First-principles data

1. AgAuGa2Te8 (P-1): r2SCAN+SOC (remark: doubtful: it includes the strain energy of another functional's geometry) formation energy from the elements -0.08 eV/atom
2. LaMnTiSn2 (I-4m2): mBEEF (remark: doubtful: it includes the strain energy of another functional's geometry) formation energy from the elements -0.47 eV/atom
3. Se8Sn3Ta (P3m1): r2SCAN+rVV10 formation energy from the elements -0.52 eV/atom
4. Fe6GePt (P4/mmm): LDA (remark: doubtful: it includes the strain energy of another functional's geometry) formation energy from the elements -0.06 eV/atom
5. InCr4NiSe8 (F-43m): LDA (remark: doubtful: it includes the strain energy of another functional's geometry) formation energy from the elements -0.31 eV/atom
6. GaSiTa2 (P6_3/mmc): SOGGA formation energy from the elements -0.08 eV/atom
7. As4Ga4HgSe (R3m): HSE formation energy from the elements -0.43 eV/atom
8. HfSe6VZr (P3m1): PET-OMat-S (machine-learned potential) formation energy from the elements -0.81 eV/atom
9. AlW (I4_1/amd): MACE-MPA-0 (machine-learned potential) formation energy from the elements 0.29 eV/atom
10. Mn8Pt (I4/mmm): PET-OMat-S (machine-learned potential) formation energy from the elements -0.05 eV/atom
11. ordered W0.5Mo0.5S1.25Te0.75 (P3m1): HSE06+D3(BJ) (remark: doubtful: it includes the strain energy of another functional's geometry) formation energy from the elements -0.66 eV/atom
12. Cs2HfF4Cl2 (C2/m): r²SCAN formation energy from the elements -3.27 eV/atom
13. SnZr2 (P4/nmm): SCAN (remark: doubtful: it includes the strain energy of another functional's geometry) formation energy from the elements -0.58 eV/atom
14. BeN2Pb (I-42d): MACE-MPA-0 (machine-learned potential) formation energy from the elements 0.05 eV/atom
15. LiBGeS4 (I-4), I-4 order with 78% unlike pairs: PET-OMat-S+D3(BJ) (machine-learned potential) formation energy from the elements -0.70 eV/atom
16. BiCa2O6Pb (R3): MS2 (remark: doubtful: it includes the strain energy of another functional's geometry) formation energy from the elements -1.96 eV/atom
17. NbAu2Co (P4/mmm): HSE (remark: doubtful: the cell isn't fully relaxed) formation energy from the elements 0.09 eV/atom
18. C4H5N3Te (P-1): LDA (remark: doubtful: it includes the strain energy of another functional's geometry) formation energy from the elements -0.01 eV/atom
19. CdGa4Se7 (C2/c): PBEsol+D3 (remark: doubtful: it includes the strain energy of another functional's geometry) formation energy from the elements -0.47 eV/atom
20. Co5MoPtTa (P4/mmm): GGA-PBEsol formation energy from the elements -0.22 eV/atom
21. TiMn2Te6 (P-3m1): LDA (remark: doubtful: it includes the strain energy of another functional's geometry) formation energy from the elements -0.29 eV/atom
22. AgAuCoPtSn4 (Cm): r²SCAN formation energy from the elements -0.14 eV/atom
23. In2Al6N4Sb3As (Cm): r²SCAN (remark: doubtful: it includes the strain energy of another functional's geometry) formation energy from the elements -0.45 eV/atom
24. O3PbRh (P6_3/mmc): MS-B86bl (remark: doubtful: it includes the strain energy of another functional's geometry) formation energy from the elements -0.62 eV/atom